{"formula": "Sr2BiIrO6", "sg": "R-3", "xc": "r2SCAN meta-GGA", "remark": "has imaginary modes; may be too low, without LO-TO splitting", "phonon cutoff frequency [1/cm]": 661}
{"formula": "Y2ZnS4", "sg": "Pnma", "xc": "r2SCAN meta-GGA", "phonon cutoff frequency [1/cm]": 377, "frequency of the uppermost LO branch as q → 0 [1/cm]": 377, "average phonon wavenumber [1/cm]": 195, "Debye temperature θD from the average phonon frequency [K]": 374, "largest phonon band gap [1/cm]": 0, "E_ZPE [meV per atom]": 36.3}
{"formula": "AlIrMgTi", "sg": "F-43m", "xc": "r2SCAN meta-GGA", "phonon cutoff frequency [1/cm]": 424, "average phonon wavenumber [1/cm]": 240, "Debye temperature θD from the average phonon frequency [K]": 461, "largest phonon band gap [1/cm]": 14, "E_ZPE [meV per atom]": 44.7, "isochoric specific heat capacity (298 K) [J/(g K)]": 0.302}
{"formula": "Al2CaMg2N4", "sg": "Cm", "xc": "r2SCAN meta-GGA", "phonon cutoff frequency [1/cm]": 836, "frequency of the uppermost LO branch as q → 0 [1/cm]": 836, "average phonon wavenumber [1/cm]": 428, "Debye temperature θD from the average phonon frequency [K]": 822, "largest phonon band gap [1/cm]": 0, "E_ZPE [meV per atom]": 79.7}
{"formula": "S2TbTl", "sg": "R-3m", "xc": "r²SCAN+rVV10", "phonon cutoff frequency [1/cm]": 289, "frequency of the uppermost LO branch as q → 0 [1/cm]": 289, "average phonon wavenumber [1/cm]": 145, "Debye temperature θD from the average phonon frequency [K]": 279, "largest phonon band gap [1/cm]": 34, "E_ZPE [meV per atom]": 27.0}
{"formula": "B4Li2O7", "sg": "I41cd", "xc": "r2SCAN meta-GGA", "phonon cutoff frequency [1/cm]": 1506, "average phonon wavenumber [1/cm]": 647, "Debye temperature θD from the average phonon frequency [K]": 1240, "largest phonon band gap [1/cm]": 94, "E_ZPE [meV per atom]": 120.2, "isochoric specific heat capacity (298 K) [J/(g K)]": 1.01}
{"formula": "monoclinic CuF2", "xc": "r2SCAN meta-GGA", "phonon cutoff frequency [1/cm]": 601, "frequency of the uppermost LO branch as q → 0 [1/cm]": 601, "average phonon wavenumber [1/cm]": 270, "Debye temperature θD from the average phonon frequency [K]": 519, "largest phonon band gap [1/cm]": 0, "E_ZPE [meV per atom]": 50.3}
{"formula": "BiScTe3", "sg": "R3m", "xc": "r²SCAN+rVV10", "phonon cutoff frequency [1/cm]": 243, "frequency of the uppermost LO branch as q → 0 [1/cm]": 243, "average phonon wavenumber [1/cm]": 108, "Debye temperature θD from the average phonon frequency [K]": 207, "largest phonon band gap [1/cm]": 11, "E_ZPE [meV per atom]": 20.1}